NiPd₅P [P4/mmm, tetragonal] was studied in DFT-r2SCAN, where its electric field gradient Vzz at Ni equals 3.16 ×10²¹ V/m², its Ni quadrupolar asymmetry parameter ηQ equals 0.17, its unsigned quadrupole coupling constant (QCC) of Ni equals 12.4 MHz, its highest nuclear quadrupole resonance frequency of nickel equals 6.21 MHz, its electric field gradient Vzz at P equals -0.87 ×10²¹ V/m² and its P quadrupolar asymmetry parameter ηQ equals 0.42.
Within DFT-r2SCAN, Y₂MgAu₂ [P4/mbm, tetragonal] is found to have an electric field gradient Vzz at Au of 20.5 ×10²¹ V/m², an Au quadrupolar asymmetry parameter ηQ of 0.14, an unsigned quadrupole coupling constant (QCC) of Au of 271 MHz and a highest nuclear quadrupole resonance frequency of gold of 136 MHz.
Within DFT-r2SCAN, Hf4MoIr3 [I4/mmm] is found to have an electric field gradient Vzz at Hf of -2.87 ×10²¹ V/m², a Hf quadrupolar asymmetry parameter ηQ of 0.64, an unsigned quadrupole coupling constant (QCC) of Hf of 234 MHz and a highest nuclear quadrupole resonance frequency of hafnium of 48.0 MHz.
PdCuAu₂ [P4/mmm, tetragonal] was studied in DFT-r2SCAN, where its electric field gradient Vzz at Au equals -8.76 ×10²¹ V/m², its Au quadrupolar asymmetry parameter ηQ equals 0.60, its unsigned quadrupole coupling constant (QCC) of Au equals 116 MHz and its highest nuclear quadrupole resonance frequency of gold equals 61.3 MHz.
Within DFT-r2SCAN, Pd₈Pt₂Sn [C2/m, monoclinic] is found to have an electric field gradient Vzz at Pt of -5.66 ×10²¹ V/m² and a Pt quadrupolar asymmetry parameter ηQ of 0.13.
Within r2SCAN+rVV10, HgBe₂Br₆ [C2/c, monoclinic] is found to have an electric field gradient Vzz at Hg of -15.0 ×10²¹ V/m², a Hg quadrupolar asymmetry parameter ηQ of 0.57, an unsigned quadrupole coupling constant (QCC) of Hg of 140 MHz and a highest nuclear quadrupole resonance frequency of mercury of 73.6 MHz.
LaYPt₂Si₂ [P3̄m1, trigonal] was studied in DFT-r2SCAN, where its electric field gradient Vzz at Pt equals 25.8 ×10²¹ V/m² and its Pt quadrupolar asymmetry parameter ηQ equals 0.00.
Within DFT-r2SCAN, SrPtGeSi [Cmcm, orthorhombic] is found to have an electric field gradient Vzz at Pt of 3.21 ×10²¹ V/m² and a Pt quadrupolar asymmetry parameter ηQ of 0.14.